Simulation summary

GeVFeO4 (P2_12_12_1) by PBE+U -> formation energy from the elements -2.0 eV/atom
TaNbCo4 (P-6m2), -2.4% biaxial strain parallel to (0001) by PBEsol -> lattice constant a 4.595 angstrom, lattice constant c 7.779 angstrom, density ρ 11.90 g/cc, nearest-neighbor distance averaged over all atoms 2.437 angstrom, shortest Ta nearest-neighbour distance 2.701 angstrom, first-shell Ta bond distance (max.) 2.853 angstrom